tetragonal La2 Mg1 Zn1 (#123) / vdW-DF-cx / density of states within about 0.2 eV of the Fermi energy 0.891 states/eV per atom / average vF 3.265 10⁵ m/s
hexagonal Al1 La3 Mg1 S7 (#173) / HSE06 hybrid DFT / theoretical widest DOS gap near the Fermi level EF 3.364 eV / theoretical highest occupied to lowest unoccupied eigenvalue gap 3.364 eV
monoclinic Mo4 S4 Se6 W1 (#8), two-dimensional (2D) nanosheet, 1 layer / N12 (remark: doubtful) / ionization potential 5.42 eV
Ti2Bi (I4/mmm), (100) surface, 6.1 Å film / HSE06 hybrid DFT / E_vac − EF 4.11 eV
P1 Pt1 Ru1, slab cut parallel to the (110) plane, about 8 Å thick / DFT (PBEsol) / a-axis lattice constant 3.924 Å / cell parameter along the b axis 5.549 Å / average nearest-neighbor distance ⟨dNN⟩ 2.340 Å / thickness between the outermost atoms 5.876 Å
NaLi3Au4Br8 (R-3m) / PBEsol+D3 (remark: doubtful: it relaxed to a cell whose proportions differ from the given one's by over 8%) / mean atomic volume 24.1 Å^3/atom
orthorhombic Hf2 Mo1 N2 Ti1 (#38), O-on-N substitution (O(N)) (next to 4 Hf, 1 Mo and 1 Ti), 1 in 8 / HSE06 hybrid DFT / ΔE_sub -1.00 eV
trigonal Cu8 Sc1 Sn3 (#156), neutral Sn vacancy (V(Sn)) (next to 12 Cu and 4 Sn), 36-atom cell / r2SCAN meta-GGA / mean outward relaxation of the nearest neighbours around the defect -0.069 Å / maximum host-atom displacement Δr_max 0.404 Å
Mg4B15Ge (Cm), middle pair / r2SCAN meta-GGA / theoretical widest DOS gap near the Fermi level EF 0.475 eV / theoretical highest occupied to lowest unoccupied eigenvalue gap 0.475 eV
tetragonal Mo5 Nb1 Ti2 (#139) / SCAN+rVV10 / E_f -0.10 eV per atom
orthorhombic F8 Pd1 Pt1 (#44) / BLYP / highest zone-center phonon frequency of the computed cell 624.8 cm-1
InGa2P3 (P3m1), Si substituting for Ga (site 3 of 4), 1 in 12 / DFT (PBEsol) / theoretical highest occupied to lowest unoccupied eigenvalue gap 0.000 eV
cubic V3 W5 (#229) / MACE-MPA-0 (machine-learned potential) / E_f -0.08 eV per atom
orthorhombic Au5 Ga1 Sc6 (#65) / HSE06 hybrid DFT / density of states within about 0.4 eV of the Fermi energy 0.442 states/eV per atom
tetragonal Pt2 Sr1 Zn4 (#136) / HSE06 hybrid DFT / density of states within about 0.4 eV of the Fermi energy 0.234 states/eV per atom
BaCaSb (P4/nmm), (100) surface, 9.9 Å film / HSE06 hybrid DFT (remark: doubtful: it includes the strain energy of another functional's geometry) / surface energy γ 0.38 J/m^2